Computed values

formula & space group & theory & volume [Å³/atom] \\
\hline
Ta$_{7}$Ni & Im$\bar{3}$m, No. 229 & PBEsol & 16.7 \\
Sc2AsSe & Pmmn & r2SCAN & 20.5 \\
WCo$_{2}$ & Fd$\bar{3}$m, No. 227 & PET-OMat-S (machine-learned potential) & 12.0 \\
Rb$_{2}$PbGe$_{2}$Te$_{4}$ & C2/m, No. 12 & SevenNet-0 (machine-learned potential) & 37.1 \\